DFT results

[r²SCAN+rVV10] Cl6 Mg1 Zn2 (C2/c, no. 15), (1 1 1) slab: surface energy γ = 0.29 J/m2
[DFT (r2SCAN)] Al2 Ba8 Si35 Zn9 (R3, no. 146), (0001) slab: surface energy γ = 0.78 J/m2
[DFT (r2SCAN)] Hg1 N3 Zr4 (P63/mmc, no. 194), (10-12) slab: surface energy γ = 1.90 J/m2
[DFT (r2SCAN)] Ba2 Hf1 O6 Ta1 (P4/mmm, no. 123), (1 0 0) slab: surface energy γ = 1.23 J/m2
[DFT (r2SCAN)] Pt14CuGe (P2/m), (11-1) surface: surface energy γ = 1.78 J/m2
[DFT (r2SCAN)] Ac1 Rh1 Si3 (I4mm, no. 107), (1 1 2) slab: surface energy γ = 1.18 J/m2
[r²SCAN+rVV10] ordered Hg0.75Zn0.25Te (I-42m, no. 121), (1 0 1) slab: surface energy γ = 0.36 J/m2
[DFT (r2SCAN)] Ga3 Ti1 (Pm-3m, no. 221), (1 1 1) slab: surface energy γ = 0.42 J/m2
[DFT (r2SCAN)] orthorhombic barium metaniobate (C2221, no. 20), (1 0 0) slab: surface energy γ = 0.95 J/m2
[DFT (r2SCAN)] Gd4VO4Se4 (C2/m), (20-1) surface: surface energy γ = 0.46 J/m2
[DFT (r2SCAN)] Ni1 Sc1 (Pnma, no. 62), (2 1 1) slab, no spin: surface energy γ = 1.56 J/m2
[DFT (r2SCAN)] Al4 Au3 Pd3 Zn2 (P-3m1, no. 164), (01-14) slab: surface energy γ = 1.05 J/m2
[DFT (r2SCAN)] SnSiO4 (I41/amd), (310) surface: surface energy γ = 1.23 J/m2
[DFT (r2SCAN)] Co3 Ir1 P2 Si2 (P21, no. 4), (0 1 0) slab, no spin: surface energy γ = 2.05 J/m2
[DFT (r2SCAN)] Mo1 N7 Ta6 (P-6, no. 174), (21-30) slab: surface energy γ = 2.98 J/m2
[DFT (r2SCAN)] Ag5 Au2 In5 O48 S12 (P2/m, no. 10), (0 0 1) slab: surface energy γ = 0.31 J/m2
[r²SCAN+rVV10] BeCl2 (beryllium dichloride) (R3m, no. 160), (02-21) slab (remark: may be polar): surface energy γ = 0.10 J/m2
[DFT (r2SCAN)] In1 Ni4 Sc1 (F-43m, no. 216), (3 1 1) slab, no spin: surface energy γ = 1.92 J/m2
[DFT (r2SCAN)] Ca1 Si2 Th1 (C2/c, no. 15), (0 0 1) slab: surface energy γ = 0.86 J/m2
[DFT (r2SCAN)] Li4 O6 Te1 Zn1 (Fddd, no. 70), (0 1 1) slab: surface energy γ = 0.83 J/m2
[r²SCAN+rVV10] Cd1 N6 Sn3 Zn2 (I-42d, no. 122), (1 0 6) slab: surface energy γ = 1.86 J/m2
[DFT (r2SCAN)] Al2 Ni1 Sc1 (Cmcm, no. 63), (0 2 1) slab, no spin: surface energy γ = 1.82 J/m2
[DFT (r2SCAN)] B2 MgAu (Pm-3m, no. 221), (2 2 1) slab: surface energy γ = 1.03 J/m2
[DFT (r2SCAN)] Al2 Ir1 Ni6 Zn3 (P1, no. 1), (0 0 1) slab, no spin: surface energy γ = 1.85 J/m2
[DFT (r2SCAN)] Ti2WRu5B2 (P4/mbm), (110) surface: surface energy γ = 2.88 J/m2
[DFT (r2SCAN)] Sr3 Te4 Zn1 (P-421c, no. 114), (1 0 2) slab: surface energy γ = 0.39 J/m2
[DFT (r2SCAN)] Hf3 N1 Os2 W1 (Fd-3m, no. 227), (3 1 1) slab: surface energy γ = 2.95 J/m2
[r²SCAN+rVV10] Ag2 Ni1 Sn3 (P63/mmc, no. 194), (0001) slab, no spin: surface energy γ = 0.90 J/m2
[DFT (r2SCAN)] Fe1 Tc1 Ti2 (R-3m, no. 166), (0001) slab: surface energy γ = 2.63 J/m2
[DFT (r2SCAN)] Cu1 Ga1 O6 S1 Zn1 (Cc, no. 9), (1 1 0) slab (remark: may be polar): surface energy γ = 0.31 J/m2
[DFT (r2SCAN)] beta-Ta3Ge, (1 1 0) slab: surface energy γ = 2.07 J/m2
[DFT (r2SCAN)] YNi3Ge3 (P4/nmm), (001) surface, no spin: surface energy γ = 0.75 J/m2